Within harmonic transition-state theory on rev-vdW-DF2, the dissociation of adsorbed CH3N into adsorbed CH2N and H on Mo(110) (remark: this method missed its lab check on barriers) is found to have a log10 of the forward rate constant in s⁻¹ (200 °C) of 8.4, a log10 of the forward rate constant in s⁻¹ (300 °C) of 9.0, a log10 of the forward rate constant in s⁻¹ (400 °C) of 9.5 and a log10 of the backward rate constant in s⁻¹ (300 °C, per site at unit coverages) of 7.3. the reaction Ru(cymene)(tmm)* → Ru(cyclo[C(C(CH3)2)CHCHC(CH3)CHCH])(tmm)* + H* on Ru(0001) precovered with 5.0 H per nm² (1.59 nm² cell, cymene: p-cymene, tmm: trimethylenemethane) was studied in harmonic transition-state theory on rev-vdW-DF2 (remark: this method missed its lab check on clean surfaces' barriers; the search may have missed a lower arrangement of the layer; may be too fast, as any rise to the separated fragments isn't counted), where its log10 of the forward rate constant in s⁻¹ (200 °C) equals 12.2, its log10 of the forward rate constant in s⁻¹ (300 °C) equals 12.3 and its log10 of the forward rate constant in s⁻¹ (400 °C) equals 12.4. the elementary step CHOH* + * → COH* + H* on Al3Ti(110) with Al termination was studied in harmonic transition-state theory on rev-vdW-DF2 (remark: this method missed its lab check on barriers), where its log10 of the forward rate constant in s⁻¹ (200 °C) equals 9.4, its log10 of the forward rate constant in s⁻¹ (300 °C) equals 10.0, its log10 of the forward rate constant in s⁻¹ (400 °C) equals 10.5 and its log10 of the backward rate constant in s⁻¹ (300 °C, per site at unit coverages) equals 10.3. Within harmonic transition-state theory on r2SCAN+rVV10//rev-vdW-DF2, conversion of surface-bound cyclo[CCH2CH2CCHCH2CH2CH] to cyclo[CCCH2CH2CCHCH2CH2] by O adatoms, with OH* as co-product, on Ir(211) (remark: the same calculation in rev-vdW-DF2 missed its lab check on barriers; a much lower path may exist) is found to have a log10 of the forward rate constant in s⁻¹ (200 °C, per site at unit coverages) of -3.9, a log10 of the forward rate constant in s⁻¹ (300 °C, per site at unit coverages) of -0.9, a log10 of the forward rate constant in s⁻¹ (400 °C, per site at unit coverages) of 1.2 and a log10 of the backward rate constant in s⁻¹ (300 °C, per site at unit coverages) of -7.4. Within harmonic transition-state theory on RPBE//rev-vdW-DF2, SiClCH3* → SiCH3* + Cl* on the Si-terminated (10-11) surface of hexagonal MoSi2 (remark: the saddle has no imaginary mode on a rigid slab; the surface itself rearranges) is found to have a log10 of the forward rate constant in s⁻¹ (200 °C) of 7.7, a log10 of the forward rate constant in s⁻¹ (300 °C) of 8.5, a log10 of the forward rate constant in s⁻¹ (400 °C) of 9.0 and a log10 of the backward rate constant in s⁻¹ (300 °C, per site at unit coverages) of 5.3. Within harmonic transition-state theory on r2SCAN+rVV10//rev-vdW-DF2, the dissociation of adsorbed SiCl(CH3)2 into adsorbed Si(CH3)2 and Cl on Cu(111) (remark: the same calculation in rev-vdW-DF2 missed its lab check on barriers) is found to have a log10 of the forward rate constant in s⁻¹ (200 °C) of 11.4, a log10 of the forward rate constant in s⁻¹ (300 °C) of 11.7, a log10 of the forward rate constant in s⁻¹ (400 °C) of 12.0 and a log10 of the backward rate constant in s⁻¹ (300 °C, per site at unit coverages) of 11.1. Within harmonic transition-state theory on r2SCAN+rVV10//rev-vdW-DF2, the reaction AlCl3I* → AlCl2I* + Cl* on Al-terminated Al3Ta(110) (remark: the same calculation in rev-vdW-DF2 missed its lab check on barriers) is found to have a log10 of the forward rate constant in s⁻¹ (200 °C) of 4.4, a log10 of the forward rate constant in s⁻¹ (300 °C) of 5.9, a log10 of the forward rate constant in s⁻¹ (400 °C) of 6.9 and a log10 of the backward rate constant in s⁻¹ (300 °C, per site at unit coverages) of -1.8. the dissociation of adsorbed CH3C(CH3)OH into adsorbed CH3C(CH3)O and H on Rh(111) was studied in harmonic transition-state theory on optB88-vdW//rev-vdW-DF2 (remark: the same calculation in rev-vdW-DF2 missed its lab check on barriers), where its log10 of the forward rate constant in s⁻¹ (200 °C) equals 7.2, its log10 of the forward rate constant in s⁻¹ (300 °C) equals 8.2, its log10 of the forward rate constant in s⁻¹ (400 °C) equals 9.0 and its log10 of the backward rate constant in s⁻¹ (300 °C, per site at unit coverages) equals 5.0.